First-principles data

[optB88-vdW//r²SCAN+rVV10] TiN(111), with a full layer of NH in the places of the next N, reaction Mo(CO)6 → Mo(CO)5* + CO, 0.93 nm² cell (remark: not checked against measurements): reaction energy from the separated reactants to the adsorbed products = 0.28 eV, ΔE_rxn (separated reactants → separated products) = 0.54 eV, desorption energy of the gaseous by-product = 0.26 eV
[transition-state theory on rev-vdW-DF2//r²SCAN+rVV10] amorphous TiO2 with 4.1 OH per nm² after the reaction O-H* + MoCp2H2 → O-MoH(C5H5)2* + H2, reaction MoH(C5H5)2* + H2 → MoH2(C5H5)2* + H* (with that H on an atom that held the fragment, and then MoC10H12 leaves to the gas), 1.46 nm² surface unit cell, gas-phase pressure of 10 Pa (remark: not checked against measurements; one patch of a glass that a learned potential made; with estimated vibrations): Ea for desorption of the gaseous product (Arrhenius, 250 °C) = 0.97 eV, log10[k_des(product) (s⁻¹)] at 250 °C = 8.7
[RPBE//r²SCAN+rVV10] clean W(110) surface, reaction C7H18NSi* → CH2* + C6H16NSi* at a full inhibitor layer of (diethylamino)trimethylsilane (bound by SiMe3(NEt2) → SiC7H18N* + ½ H2; 2.0 per nm²), surface cell area 1.48 nm² (remark: r2SCAN+rVV10 missed its lab check on layers' densities and losses; the products may lie far above their lowest places): reaction energy to the adsorbed products = -0.70 eV
[r²SCAN+rVV10] alpha-cristobalite SiO2(101) with a surface Cl concentration of 4.9 atoms nm⁻², reaction RuO4 → RuO4 (which only trades O with the surface, and is left with no bond to it), surface cell area 1.63 nm² (remark: not checked against measurements; a product has no bond to the surface, and might desorb; other bonds change too): reaction energy from the separated reactants to the adsorbed products = -0.35 eV
[transition-state theory on optB88-vdW//r²SCAN+rVV10] bare Cu(111), bis(2,4-dimethylpentadienyl)ruthenium adsorbed on a full inhibitor layer of aniline (bound by aniline → C6H6N* + ½ H2; 5.4 per nm²), 1.48 nm² cell (remark: not checked against measurements; with estimated vibrations): log10 of the molecular desorption rate constant in s⁻¹ at 150 °C = 12.3
[rev-vdW-DF2//r²SCAN+rVV10] amorphous HfO2 with 6.7 OH/nm², reaction Hf(NMe2)4 → HfC8H24N4(H)* (in which the surface's O-H bond parts, with what it took from the surface in brackets; Hf(NMe2)4 = tetrakis(dimethylamido)hafnium) at a full inhibitor layer of 1-octanethiol (bound by OctSH + OH* → C8H17S* + H2O; 4.2 per nm²), surface cell area 1.19 nm² (remark: not checked against measurements; from a constrained structure, not a true saddle; one patch of a glass that a learned potential made): ETS − E(separated reactants) = 3.56 eV, reaction barrier from the adsorbed state = 4.14 eV
[rev-vdW-DF2//r²SCAN+rVV10] H–Si(110) (every top-layer Si singly H-terminated), Ge2H6 adsorbed, surface cell area 1.25 nm² (remark: not checked against measurements): molecular adsorption energy, E(surface + molecule) − E(surface) − E(molecule) = -0.25 eV
[transition-state theory on ωB97M-V//r²SCAN+rVV10] amorphous Ta2O5 at 4.7 OH·nm⁻² bearing the O-Ru(EtCp)* species left when Ru(EtCp)(NC4H4) reacts with O-H* and loses its pyrrolyl ligand as pyrrole, reaction Ru(EtCp)* + H2 → RuH* + EtCpH, 1.27 nm² surface unit cell, gas-phase pressure of 10 Pa (remark: not checked against measurements; a lower path may exist; one patch of a glass that a learned potential made; the product can fall back, so it assumes a further step that takes 1 s; the slab has a lower form): common logarithm of the net per-site reaction rate in s⁻¹ at 150 °C, competition from other reactions ignored = -16.7, common logarithm of the net per-site reaction rate in s⁻¹ at 250 °C, competition from other reactions ignored = -13.9, common logarithm of the net per-site reaction rate in s⁻¹ at 350 °C, competition from other reactions ignored = -10.4, common logarithm of the net per-site reaction rate in s⁻¹ at 450 °C, competition from other reactions ignored = -8.0